First-principles data

Q: What does HSE06 give for MgCdSe2 (R3m) (-3.6% uniaxial strain along [0001], other dimensions held)?
A: The calculated direct band gap is 2.416 eV, the strain energy is 9.591 meV per atom and the longitudinal stress in uniaxial tension (+) or compression (−) is -2.993 GPa.

Task: estimate the DD-r²SCANH result for cubic LiHfIrSi (F-43m, no. 216).
Answer: calculated direct band gap 2.958 eV

Q: What does r2SCAN give for antifluorite Mg2Si (uniaxial strain ∥ [001]: -1.2%)?
A: The calculated direct band gap is 2.460 eV.
Experiment gives unstrained Mg2Si (Fm-3m) a smallest direct gap of 2.17 eV.

Q: What does DD-r²SCANH give for trigonal YAlO3 (P3m1, no. 156) (-1% (0001) biaxial strain)?
A: The calculated direct band gap is 6.067 eV.

Task: estimate the r2SCAN result for monoclinic Mg5S3Se2 (Cm, no. 8) (-2.4% (001) biaxial strain).
Answer: calculated direct band gap 3.545 eV

Q: What does PBEsol give for zircon-type HfSiO4 (+2% biaxial (110) strain at constant perpendicular cell length)?
A: The calculated direct band gap is 5.508 eV.

Task: estimate the LDA result for orthorhombic In3AlP3Sb (Pmm2, no. 25).
Answer: calculated direct band gap 0.299 eV

Task: estimate the r2SCAN result for orthorhombic InAl3Sb4 (Pmm2, no. 25) (uniaxial strain ∥ [100]: -1.6%).
Answer: calculated direct band gap 1.324 eV